DFT results

Formula & Symmetry & System & Theory & Remark & Result \\
\hline
polar orthorhombic (Pca21) ZrO$_{2}$ with Y on 6.25% of the cation sites and compensating vacancies on 1.56% of the O sites & - & ε = -1% (biaxial), (001) film, Zr$_{30}$Y$_{2}$O$_{63}$ SQS supercell, uniform P reversal, oxygen moving across the cation planes via a Pbcm structure & HSE06 on r2SCAN+rVV10 geometries & - & calculated band gap (at the transition state) 4.72 eV \\
aqueous Si-Ge scission with OH⁻ as the etching species (Si(GeH$_{3}$)$_{3}$-GeH$_{3}$ cluster for SiGe) & - & 3 additional explicit water molecules, 1 M etchant, associative mechanism & PBE0-D3(BJ)/SMD//B3LYP-D4 & this method missed its lab check & Gibbs free energy of association of the separated reactants into the reactant complex at 25 °C 30.4 kJ mol⁻¹; G(TS1) − G(separated reactants) for Si–O formation at 25 °C 61.9 kJ mol⁻¹; relative Gibbs energy of intermediate 1 (adduct, 25 °C, separated reactants = 0) 42.8 kJ mol⁻¹; ΔG(separated reactants → Int2) at 25 °C, with the bond cleaved and a new substituent on the central atom 42.3 kJ mol⁻¹; free energy of the H-transfer transition state TS3 relative to the isolated reactants at 25 °C 44.8 kJ mol⁻¹; Gibbs free energy of the product complex relative to the separated reactants at 25 °C -28.2 kJ mol⁻¹ \\
β-Si3N4 & P63/m & Cr on Si's site, charge +1, spin 1/2, about Cs symmetry, nucleus: N with 2 Si at 1.76 Å and 1 Cr at 1.79 Å, 1.79 Å from the atom with the most spin & DFT-HSE06 & - & a$_{iso}$(¹⁴N) -4.90 MHz; ¹⁴N dipolar HFCC A$_{dip}$ (A∥ = A$_{iso}$ + 2A_dip) 3.31 MHz; ¹⁴N quadrupole coupling constant e²qQ/h -1.75 MHz; asymmetry parameter η 0.02; net unpaired spin inside the atomic Voronoi polyhedron 0.031 electrons; l = 0 projected spin population in the atom's PAW sphere -0.001 electrons \\
Br adsorbed on clean Ir(111), coverage 15.7 nm⁻² & - & reaction HBr(g) → Br(surface) + 1/2 H2(g), 0.76 nm² supercell & RPBE//r2SCAN+rVV10 & r2SCAN+rVV10 missed its lab check; a rebuilt layer, which a real surface needn't reach & mean energy of reaction for building up this coverage from zero 0.04 eV \\